the (100) tetragonal ZrSr2GeO6 surface (#87) was studied in r2SCAN meta-GGA, where its surface energy γ equals 1.33 J/m^2.

Within r2SCAN+rVV10, the (0001) surface of TlDyTe2 (R-3m) is found to have a surface energy γ of 0.32 J/m^2.

the (111) orthorhombic PbCu2La2 surface (#65) was studied in r2SCAN meta-GGA, where its surface energy γ equals 0.86 J/m^2.

Within r2SCAN+rVV10, the (111) orthorhombic Cd2RbCsCl6 surface (#31) is found to have a surface energy γ of 0.37 J/m^2.

Within r2SCAN meta-GGA, the (02-21) rhombohedral RuW3Hf2 surface (#166) is found to have a surface energy γ of 2.99 J/m^2.

Within r2SCAN meta-GGA, the (001) surface of Ti5NbN4 (Pmmm) is found to have a surface energy γ of 1.84 J/m^2.

the (11-20) rhombohedral ZrPbO3 surface (#161) was studied in r2SCAN meta-GGA, where its surface energy γ equals 1.21 J/m^2.

the (3-2-12) rhombohedral BeRu7Ti6 surface (#148) was studied in r2SCAN meta-GGA, where its surface energy γ equals 2.76 J/m^2.

Within RPBE, the (100) orthorhombic RuCo surface (#51) is found to have a surface energy γ of 2.10 J/m^2.

Within r2SCAN+rVV10, the (103) tetragonal AgLaSb2 surface (#129) is found to have a surface energy γ of 0.96 J/m^2.

Within r2SCAN meta-GGA, the (100) cubic Ag6Ba12Na surface (#204) is found to have a surface energy γ of 0.39 J/m^2.

Within r2SCAN+rVV10, the (021) α-Se4N4 surface is found to have a surface energy γ of 0.20 J/m^2.

Within r2SCAN meta-GGA, the (001) monoclinic AlCuPt4 surface (#11) is found to have a surface energy γ of 1.23 J/m^2.

The (112) surface of Tb3Cu3AlSi2 (Cmc21) was studied in r2SCAN meta-GGA, where its surface energy γ equals 1.48 J/m^2.

Within r2SCAN meta-GGA, the (0001) surface of Ti4Pt2B9 (P3m1) is found to have a surface energy γ of 1.84 J/m^2.

Within r2SCAN meta-GGA, the (11-20) β-quartz SiO2 surface (remark: may be polar) is found to have a surface energy γ of 2.97 J/m^2. Experiment gives SiO2 (quartz, P3121) a surface energy of 0.76 J/m² (single crystal, (11-20) face, 298 K, double cantilever cleavage).

Within GGA-PBEsol, the (105) tetragonal Bi2Pd2Sr surface (#139) (remark: perhaps lowered by a distortion) is found to have a surface energy γ of 0.45 J/m^2.

the (11-21) hexagonal NaRb2 surface (#194) was studied in r2SCAN+rVV10 (remark: perhaps lowered by a distortion), where its surface energy γ equals 0.10 J/m^2.

Within r2SCAN meta-GGA, the (100) triclinic GaZn3Mg8Se12 surface (#1) is found to have a surface energy γ of 0.43 J/m^2.

Within r2SCAN meta-GGA, the (001) tetragonal AlNi4Ti2Ge surface (#123) (ISPIN = 1) is found to have a surface energy γ of 2.08 J/m^2.

the (10-10) kappa-phase Mo4Zr9O3 surface was studied in r2SCAN meta-GGA, where its surface energy γ equals 1.75 J/m^2.

the (10-17) rhombohedral PbSrTe2 surface (#166) was studied in r2SCAN+rVV10, where its surface energy γ equals 0.44 J/m^2.

the (100) cubic Sn3HgCa24O32 surface (#221) was studied in r2SCAN meta-GGA, where its surface energy γ equals 0.70 J/m^2.

Within r2SCAN meta-GGA, the (001) calcium ferrite-type Al2CaO4 surface is found to have a surface energy γ of 1.73 J/m^2.